First-principles data

amorphous InGaZnO$_{4}$ generated with a cooling rate of 3 K/ps, O atom (bonded to 1 In and 3 Zn; 3.64 Å from the defect) at an O vacancy (charge +2; the missing O was bonded to 1 In, 1 Ga and 2 Zn; nearest metals Zn at 2.1 Å, In at 2.2 Å, Zn at 2.3 Å, Ga at 2.6 Å and Ga at 3.6 Å); r2SCAN (remark: such values missed their lab check; a learned potential made the glass; includes a lasting rearrangement of the glass; the sign means little, as η is near 1); quadrupole coupling C_Q of ¹⁷O 2.35 MHz; field-gradient asymmetry η 0.97